First-principles data

As4 Hg1 Mg1 Si2 in I4̄, no. 82 was studied in HSE06 with spin-orbit coupling, where its calculated band gap equals 1.42 eV.
NaSn2 in C2/m was studied in r2SCAN meta-GGA, where its density equals 4.88 g/cm³, its energy above competing phases equals 11 meV/atom and its cohesive energy equals 2.70 eV/atom.